First-principles data

[Stillinger-Weber (force field)] Hg3 S2 Se1 (Imm2, orthorhombic): lowest optical phonon at the zone centre (negative if imaginary) = 59.60 cm⁻¹
[MACE-MPA-0 (machine-learned potential)] Ac2 Sn1 Zn1 (Fm-3m, cubic), biaxially strained by +1% in the (001) plane: lowest optical phonon at the zone centre (negative if imaginary) = 67.52 cm⁻¹
[MACE-MPA-0 (machine-learned potential)] Hg3 S1 Se1 Te1 (P3m1, trigonal): lowest optical phonon at the zone centre (negative if imaginary) = 21.31 cm⁻¹
[GGA-PBEsol] S2 Sc1 Tl1 (P63/mmc, hexagonal), biaxially strained by -1% in the (10-10) plane: lowest optical phonon at the zone centre (negative if imaginary) = 36.89 cm⁻¹, mean electronic relative permittivity = 9.487, long-wavelength refractive index (mean over directions) = 3.080
[MACE-MPA-0 (machine-learned potential)] Ga2 Li1 Zn1 (P2/m, monoclinic): lowest optical phonon at the zone centre (negative if imaginary) = 58.47 cm⁻¹
[PBE+D3(BJ)] β-GaS (P63/mmc), +3% biaxial strain in the (0001) plane: lowest optical phonon at the zone centre (negative if imaginary) = 23.11 cm⁻¹
[GFN1-xTB (tight binding)] Ge3Si (P3m1), +4.5% shear strain between [0001] and [11-20]: lowest optical phonon at the zone centre (negative if imaginary) = 54.28 cm⁻¹
[PET-OMat-S (machine-learned potential)] Re1 Ru2 Si1 (Fm-3m, cubic): lowest optical phonon at the zone centre (negative if imaginary) = -87.75 cm⁻¹
[rigid-ion Morse (force field)] Co1 O6 Zn5 (Cm, monoclinic) (remark: not the ground state): lowest optical phonon at the zone centre (negative if imaginary) = 96.53 cm⁻¹
[SevenNet-0 (machine-learned potential)] ordered PbHgSe0.5S0.5Te (Pmm2, orthorhombic): lowest optical phonon at the zone centre (negative if imaginary) = 10.35 cm⁻¹
[r²SCAN] epsilon-FeSi (P213, cubic), -1.6% [111] uniaxial strain: lowest optical phonon at the zone centre (negative if imaginary) = 233.9 cm⁻¹
[SevenNet-0 (machine-learned potential)] Al1 O3 Sc1 (R3m, rhombohedral): lowest optical phonon at the zone centre (negative if imaginary) = 201.3 cm⁻¹
[GGA-PBE] SiGe7 (Amm2), -1% uniaxial strain along [010]: lowest optical phonon at the zone centre (negative if imaginary) = 57.28 cm⁻¹
[GGA-PBE] Mg1 Na1 Sb1 (P4/nmm, tetragonal), under biaxial strain of -3.6% in the (001) plane, other dimensions fixed: lowest optical phonon at the zone centre (negative if imaginary) = 74.93 cm⁻¹
[MACE-MPA-0 (machine-learned potential)] B3 N2 P1 (Imm2, orthorhombic), shear strain of +4.5% between the [001] and [100] directions: lowest optical phonon at the zone centre (negative if imaginary) = 284.1 cm⁻¹
[GGA-PBE] N2 Nb1 Zr1 (P4/mmm, tetragonal), under biaxial strain of -3.6% in the (110) plane, other dimensions fixed: lowest optical phonon at the zone centre (negative if imaginary) = 137.8 cm⁻¹
[MACE-MPA-0 (machine-learned potential)] Cu1 Ga1 O2 (R3m, rhombohedral): lowest optical phonon at the zone centre (negative if imaginary) = 84.39 cm⁻¹
[PET-OMat-S+D3(BJ) (machine-learned potential)] GaAlSb2 (P3m1): lowest optical phonon at the zone centre (negative if imaginary) = 40.33 cm⁻¹
[LAK] ordered CdS0.5Te0.5 (P-4m2, tetragonal): lowest optical phonon at the zone centre (negative if imaginary) = 62.69 cm⁻¹
[SevenNet-l3i5 (machine-learned potential)] ordered CdHf0.5Zr0.5O3 (Fm-3m, cubic): lowest optical phonon at the zone centre (negative if imaginary) = -265.4 cm⁻¹
[r²SCAN] ordered AlSe0.5S0.5, nanosheet, strained +1% along both in-plane axes: lowest optical phonon at the zone centre (negative if imaginary) = 77.59 cm⁻¹
[GGA-PBEsol] rutile SnO2 (P42/mnm), at 12 GPa: lowest optical phonon at the zone centre (negative if imaginary) = 25.68 cm⁻¹
[GGA-PBEsol] Ge3 Si2 Sn1 (I-4m2, tetragonal), under biaxial strain of +1.5% in the (001) plane, other dimensions fixed: lowest optical phonon at the zone centre (negative if imaginary) = 62.34 cm⁻¹
[EAM (force field)] awaruite (Ni3Fe), under 2.5 GPa pressure: lowest optical phonon at the zone centre (negative if imaginary) = 293.5 cm⁻¹